Computed values

## Mo Σ7 (321)[-111] symmetric tilt GB (bcc) containing Ta, solute coverage of one atom per 0.93 nm²
RPBE results
remark: only its sign in r2SCAN was checked against measurements
Rice-Wang change in cleavage work per impurity atom (negative when embrittling), impurity at its minimum-energy site on either cleaved surface: 0.19 eV

## Mn solute atom at the [1-10]-axis Σ11 symmetric tilt CSL boundary on the (332) plane of fcc Cu, solute coverage of one atom per 1.20 nm²
DFT-PBEsol results
remark: only its sign in r2SCAN was checked against measurements
Rice-Wang change in cleavage work per impurity atom (negative when embrittling), impurity at its minimum-energy site on either cleaved surface: 0.18 eV